Calculated properties

LAK on r²SCAN geometries predicts that a Ga atom (bonded to 4 O; 3.40 Å from the defect) at an O vacancy holding two H (charge 0; as two H on metals; the missing O was bonded to 2 In, 1 Ga and 1 Zn; nearest metals In at 2.1 Å, Zn at 2.2 Å, Ga at 2.3 Å, In at 2.6 Å and Zn at 3.0 Å) in non-crystalline InGaZnO4 (remark: such values missed their lab check; a learned potential made the glass; the sign means little, as η is near 1) has a ⁷¹Ga quadrupolar coupling constant C_Q of 21.9 MHz.